formula  symmetry  system  method  remark  result
the reaction Ti(CH3)Cl3* → Ti(CH3)Cl2* + Cl* on Si-terminated C49-TiSi2(021) (axes a < c < b)  -  -  harmonic transition-state theory on RPBE//rev-vdW-DF2  DFT didn't follow the whole path; the reactant is unbound in this method, so this means little  log10 of the forward rate constant in s⁻¹ at 200 °C 8.4; log10 of the forward rate constant in s⁻¹ at 300 °C 9.1; log10 of the forward rate constant in s⁻¹ at 400 °C 9.5
PdSi  Pnma  0.2 at.% Si-rich  RPBE + transition-state theory with r2SCAN vibrations  the same calculation in r2SCAN missed its lab check on diffusion in compounds; a lower path may exist  local Arrhenius slope −k<sub>B</sub> ∂ln D/∂(1/T) at 300 °C for net-transport, non-tracer D of Si along c 2.33 eV; log₁₀ of the c-axis Si diffusivity for net mass transport (not the tracer diffusivity) in cm²/s at 100 °C -30.3; log₁₀ of the c-axis Si diffusivity for net mass transport (not the tracer diffusivity) in cm²/s at 300 °C -19.9; log₁₀ of the c-axis Si diffusivity for net mass transport (not the tracer diffusivity) in cm²/s at 400 °C -16.9
H-covered 4H-SiC(000-1) with bilayer steps, apart from the reacting sites  -  reaction NH3(g) → NH2* + H* (dissociative adsorption; NH2 goes to the Si atom and H to the C atom) at an atom of a step's edge and a top atom bonded to it (bare Si and bare C), 2.62 nm² slab cell  r2SCAN+rVV10  this method missed its lab check on barriers  ΔE‡ (from the adsorbed state) 0.55 eV; transition state energy with respect to the isolated reactants -0.90 eV; backward reaction barrier 2.42 eV
pristine (111) facet of Cu  -  ordered monolayer of the phosphonic acid C12H27O3P (R-PO(OH)2 → RPO3H* + ½ H2, R = dodecyl), coverage 5.21 molecules nm⁻², 2 per surface cell  optB88-vdW on rev-vdW-DF2 geometries  not checked against measurements; noisy by about 0.05 eV  WF of the uncoated surface 5.09 eV
tetragonal BaTiO<sub>3</sub>  -  Ge<sub>Ba</sub>  r2SCAN  the perfect host is probably unstable at 0 K  minimum Ge–O interatomic distance in charge state +2 1.83 angstrom; displacement of Ge from the lattice site in charge state +2 1.35 angstrom; minimum Ge–O interatomic distance in charge state +1 1.92 angstrom; displacement of Ge from the lattice site in charge state +1 1.09 angstrom; minimum Ge–O interatomic distance in charge state 0 1.97 angstrom; displacement of Ge from the lattice site in charge state 0 0.82 angstrom
Ir_3 cluster on uncovered β-Si<sub>3</sub>N<sub>4</sub>(0001)  -  no reaction with the surface  PBEsol  the same calculation in r2SCAN+rVV10 missed its lab check; the surface is metastable, as it has a lower form  energy of the heaped or upright form less the flat-lying form 2.00 eV
P42/nmc ZrO<sub>2</sub> containing 6.25 cation% Sn and non-compensating O vacancies on 1.56% of the O sublattice  -  σ = 0, single SQS configuration, Zr<sub>30</sub>Sn<sub>2</sub>O<sub>63</sub>  r2SCAN+rVV10  not checked against measurements  average high-frequency dielectric constant ε<sub>∞</sub> 5.15
B in place of one Rh atom 4.5 Å below the stepped Rh(211) surface  -  B relaxes off the site  BEEF-vdW on rescaled rev-vdW-DF2 geometries  the same calculation in rev-vdW-DF2 missed its lab check on pure metals  E<sub>subst</sub> for B replacing Rh, with μ(B) = E(BH<sub>3</sub>, gas) − (3/2)E(H<sub>2</sub>, gas) and μ(Rh) = E(solid Rh) per atom 0.27 eV
amorphous In2O3  -  O atom (bonded to 4 In; 3.77 Å from the defect) at an O vacancy holding two H (charge +2; as one H on metal and a hydroxyl; the missing O was bonded to 4 In; nearest metals In at 1.9 Å, In at 2.2 Å, In at 2.3 Å, In at 2.5 Å and In at 3.7 Å)  r2SCAN  not checked against measurements; a learned potential made the glass; without the cell's charged background, about 0.2 eV higher per unit of positive charge; with the core hole its sign may differ  initial-state O 1s core-level binding energy shift relative to the O average in the defect-free film 0.20 eV; change in the atom's initial-state O 1s binding energy on introducing the defect 0.05 eV
protonolysis reaction SiH<sub>3</sub>N(CH<sub>3</sub>)<sub>2</sub>(g) + HCl(g) → SiH<sub>3</sub>Cl(g) + HN(CH<sub>3</sub>)<sub>2</sub>(g)  -  -  PW6B95-D3(BJ)//ωB97X-D3(BJ)  the same calculation in ωB97M-V missed its lab check on activation energies  enthalpy barrier at 298 K with respect to the free reactants on the singlet potential energy surface -19.6 kJ mol⁻¹
peroxide defect (q = +2) formed by hole self-trapping in amorphous In-Zn oxide with In:Zn = 1:1  -  on atoms within a few Å of an O site at the top of the valence band, originally bonded to Zn at 2.00 Å, In at 2.09 Å, Zn at 2.09 Å, In at 2.17 Å  r2SCAN  a learned potential made the glass; not checked against measurements, and a related check on crystals missed; one site in one model  (2+/0) level's depth below the conduction band minimum 0.79 eV; (2+/0) level relative to the valence band maximum 0.00 eV
N<sub>2</sub> on fluorinated m-ZrO<sub>2</sub>(-111), surface F density 18.0 × 10¹⁴ cm⁻²  -  not dissociated, surface concentration 0.75E14 cm-2  r2SCAN+rVV10  not checked against measurements; the surface is metastable, as it has a lower form  energy of adsorption, negative when adsorption is favorable -0.23 eV
Ir  Fm-3m  large monolayer-high island on the (111) surface, unreconstructed surface, 2D Wulff shape, T = 0 K, steps included: close-packed A-type (square microfacet), close-packed B-type (triangular microfacet), open along [11-2]  LDA on rescaled PBEsol geometries  the same calculation in r2SCAN+rVV10 missed its lab check  ratio of maximum to minimum island width 1.15; fraction of the island perimeter made up of A steps 42 %; relative contribution of B-type edges to the island circumference 58 %; total length of open steps running along [11-2], normalised to the island perimeter 0.0 %
gas-phase dissociative ionization e⁻ + NEt2 → CH3CHNCH2CH3 + H⁺ + 2 e⁻  -  parent molecule: diethylaminyl radical  r2SCAN-D4//ωB97X-D3(BJ)  not checked against measurements  reaction threshold energy from thermochemistry at 0 K 15.04 eV
tungsten (110) surface with an ordered (2×1) oxygen adlayer in three-fold hollows at half-monolayer coverage  -  reaction HfCp(NMe2)3 → C11H22HfN3* + H* (by C-H scission, on the surface's metal atoms; HfCp(NMe2)3 = (cyclopentadienyl)tris(dimethylamido)hafnium), 1.13 nm² supercell, gas pressure 10 Pa  transition-state theory on rev-vdW-DF2//r2SCAN+rVV10  this method missed its lab check on sticking probabilities; crowded by its periodic images; with estimated vibrations  Arrhenius activation energy at 250 °C, relative to the adsorbed state 0.89 eV; decadic logarithm of the rate coefficient in s⁻¹ for reaction out of the adsorbed state at 250 °C 4.3; log10 of the reverse rate constant in s⁻¹ at 250 °C 4.1; log10 of the reaction probability per impingement at T = 250 °C -7.1
gas-phase reaction TiMe4 → TiMe3 + Me  -  -  a collision-limit estimate on ωB97M(2)//PBE0-D3(BJ)  not checked against measurements  log10 of the upper limit to the high-pressure-limit rate constant (s⁻¹) at 200 °C -10.5; log10 of the upper limit to the high-pressure-limit rate constant (s⁻¹) at 300 °C -5.4; log10 of the upper limit to the high-pressure-limit rate constant (s⁻¹) at 400 °C -1.9
wurtzite AlN with Zn on 16.7% of the cation sites and Ti on 16.7% of the cation sites  -  stress-free, one quasi-random Al32Zn8Ti8N48 cell, lowest unconstrained path found for polarization reversal in 48 formula units  HSE06 on r2SCAN+rVV10 geometries  -  theoretical band gap (at the transition state) 2.03 eV
hexagonal GaN  -  Ge<sub>Ga</sub>-H<sub>i</sub> complex, total magnetic moment 0 μB for q = +2 and 1 μB for q = +1, metastable configuration at q = +2  r2SCAN  one charge is never the lowest (negative U); the pair isn't bound at some charges; such barriers missed their lab check, and real ones can be far lower  classical activation energy for hole capture at charge +1, from the CC diagram 0.09 eV
Ga/1H-MoSe<sub>2</sub> free-standing monolayer with one Se2 double vacancy, both Se atoms of a column removed (one Ga atom)  -  -  rev-vdW-DF2 on r2SCAN+rVV10 geometries  not checked against measurements  through-plane migration barrier across the sheet from the landing site 2.40 eV
the gas-phase dissociation CF3CH2CH3 → CF3 + C2H5  -  parent molecule: 1,1,1-trifluoropropane  ωB97M-V//ωB97X-D3(BJ)  not checked against measurements  bond strength (BDE, 0 K) 4.37 eV
W native oxide, modeled as a-WO<sub>3</sub> with 4.1 OH/nm²  -  reaction Hf(NO3)4 → Hf(NO3)3* + NO3*, lateral cell area: 1.46 nm²  rev-vdW-DF2//r2SCAN+rVV10  not checked against measurements; one patch of a glass that a learned potential made  energy of the adsorbed products relative to the separated reactants, with surface annealing -1.05 eV
cluster of 3 Mg atoms on graphene  -  most stable configuration found, no reaction with the surface  r2SCAN+rVV10  this method missed its lab check  E<sub>b</sub> = [n E<sub>adatom</sub>/slab − E<sub>cluster</sub>/slab − (n − 1) E<sub>slab</sub>]/n 0.20 eV; adatom detachment energy (one atom, final state an isolated adatom) 0.50 eV; per-atom energy with the bulk metal as zero 1.48 eV; per-atom atomisation energy of the adsorbed cluster into gas-phase atoms, leaving the clean slab 0.34 eV
hydroxylated monoclinic HfO<sub>2</sub>(-111) surface (2.3 terminal OH/nm², 2.3 bridging OH/nm²)  -  surface Hf atom (bonded to 6 O, and to C of the adsorbate; 1.6 Å below the adsorbate-free surface's top heavy atom) beside intact adsorbed pyrrole, adsorbate coverage of 0.76 per nm²  r2SCAN+rVV10  -  shortest Hf–O bond 2.05 angstrom; longest Hf–O bond length 2.20 angstrom; bond length between surface Hf and adsorbate C 2.74 angstrom
amorphous Al2O3 with 7.2 OH per nm²  -  reaction [C2H3O2]* + AlMe2(OiPr) → Me* + [C2H3O2]AlMe(OiPr)* (AlMe2(OiPr) = isopropoxodimethylaluminium) at a full inhibitor layer of acetic acid (bound by AcOH + OH* → C2H3O2* + H2O; 5.4 per nm²), less one molecule per cell,, 1.11 nm² cell, gas at 10 Pa  transition-state theory on r2SCAN+rVV10  not checked against measurements; an unconfirmed saddle; one patch of a glass that a learned potential made; the reference layer relaxed to a lower form; the slab has a lower form; with estimated vibrations  log10 of the attempt frequency for reaction from the adsorbed state in s⁻¹ at 250 °C 13.1; decadic logarithm of the rate coefficient in s⁻¹ for reaction out of the adsorbed state at 250 °C -7.3